Ti2Gd2O7 [Cmc21, No. 36] was studied in DFT (r2SCAN), where its C44 equals 33.3 GPa, its C55 equals 107 GPa and its C66 equals 68.0 GPa.
GeS2O8 [C2/c, No. 15] was studied in r2SCAN+rVV10, where its C46 equals -2.9 GPa.
Mn3B2 [P4/mbm, No. 127] was studied in DFT (r2SCAN), where its C11 equals 469 GPa, its C12 equals 128 GPa, its C13 equals 167 GPa, its C33 equals 375 GPa, its C44 equals 219 GPa and its C66 equals 169 GPa.
ScSmGe [I4/mmm, No. 139] was studied in DFT (r2SCAN), where its C11 equals 128 GPa, its C12 equals 46.8 GPa, its C13 equals 38.5 GPa, its C33 equals 165 GPa, its C44 equals 44.6 GPa and its C66 equals 68.9 GPa.
Within DFT (r2SCAN), Ti2VSbN [Cmcm] is found to have a C44 of 87.0 GPa, a C55 of 81.2 GPa and a C66 of 81.4 GPa.
Pt3IrCa2Si4 [P-4m2, No. 115] was studied in DFT (r2SCAN), where its C11 equals 229 GPa, its C12 equals 103 GPa, its C13 equals 115 GPa, its C33 equals 238 GPa, its C44 equals 70.9 GPa and its C66 equals 76.8 GPa.
Al4Au4Sr [I4/m, No. 87] was studied in DFT (r2SCAN), where its C16 equals 3.9 GPa.
Fe7MnSr8O24 [Pm-3m, No. 221] was studied in r2SCAN+U, where its C11 equals 285 GPa, its C12 equals 103 GPa and its C44 equals 112 GPa.
Within r2SCAN+rVV10, MgLa3O [Pm-3m, No. 221] is found to have a C11 of 108 GPa, a C12 of 36.7 GPa and a C44 of 34.4 GPa.
ZrY2S5 [Pnma, No. 62] was studied in DFT (r2SCAN), where its C11 equals 131 GPa, its C12 equals 67.4 GPa, its C13 equals 56.1 GPa, its C22 equals 171 GPa, its C23 equals 57.5 GPa and its C33 equals 151 GPa.
Within DFT (r2SCAN), Ni3Pt [Pmmm] is found to have a C44 of 131 GPa, a C55 of 72.6 GPa and a C66 of 137 GPa.
WRb2S4 [Pnma, No. 62] was studied in r2SCAN+rVV10, where its C44 equals 7.9 GPa, its C55 equals 11.0 GPa and its C66 equals 9.1 GPa.
Within DFT (r2SCAN), GdAl22O34 [P-1] is found to have a C11 of 352 GPa, a C12 of 132 GPa, a C13 of 68.2 GPa, a C22 of 365 GPa, a C23 of 78.5 GPa and a C33 of 263 GPa.
V5FeRu2 [I4/mmm] was studied in DFT (r2SCAN), where its C11 equals 330 GPa, its C12 equals 155 GPa, its C13 equals 114 GPa, its C33 equals 317 GPa, its C44 equals 79.6 GPa and its C66 equals 124 GPa.
Within DFT (r2SCAN), BaLaCuSi3 [Fmmm] is found to have a C11 of 161 GPa, a C12 of 42.5 GPa, a C13 of 36.5 GPa, a C22 of 124 GPa, a C23 of 36.9 GPa and a C33 of 153 GPa.
Within DFT (r2SCAN), Y2Na2B2TeO10 [P21/c, No. 14] is found to have a C11 of 164 GPa, a C12 of 83.6 GPa, a C13 of 64.1 GPa, a C22 of 191 GPa, a C23 of 66.2 GPa and a C33 of 198 GPa.
Within DFT (r2SCAN), Ni7Hf3Si4 [C2/m, No. 12] is found to have a C46 of -5.4 GPa.
Within DFT (r2SCAN), Cu4Ni3Y2 [Fmmm, No. 69] (remark: elastically unstable) is found to have a C11 of 208 GPa, a C12 of 98.2 GPa, a C13 of 66.7 GPa, a C22 of 186 GPa, a C23 of 79.3 GPa and a C33 of 226 GPa.
Within DFT (r2SCAN), Ru2YGe2B [P4/mmm, No. 123] is found to have a C11 of 366 GPa, a C12 of 110 GPa, a C13 of 77.9 GPa, a C33 of 294 GPa, a C44 of 46.0 GPa and a C66 of 117 GPa.
Bi3Te4 [R-3m, No. 166] was studied in r2SCAN+rVV10 (remark: elastically unstable), where its C11 equals 51.0 GPa, its C12 equals 47.4 GPa, its C13 equals 25.9 GPa, its C33 equals 36.1 GPa, its C44 equals 22.1 GPa and its C14 equals 10.6 GPa.
Within DFT (r2SCAN), Al2ZnSeS3 [P1, No. 1] is found to have a C45 of -0.4 GPa, a C46 of 0.0 GPa and a C56 of 0.5 GPa.
Within DFT (r2SCAN), HfNb8B12 [Immm] is found to have a C11 of 574 GPa, a C12 of 164 GPa, a C13 of 113 GPa, a C22 of 486 GPa, a C23 of 157 GPa and a C33 of 575 GPa.
Within DFT (r2SCAN), P2Te2O9 [Cc, No. 9] is found to have a C44 of 44.5 GPa, a C55 of 44.9 GPa, a C66 of 46.8 GPa, a C15 of -17.9 GPa, a C25 of -1.3 GPa and a C35 of -5.6 GPa.
Al2Zn3Pd2 [C2/m, No. 12] was studied in DFT (r2SCAN), where its C44 equals 84.5 GPa, its C55 equals 66.9 GPa, its C66 equals 96.3 GPa, its C15 equals -2.5 GPa, its C25 equals 1.5 GPa and its C35 equals -5.9 GPa.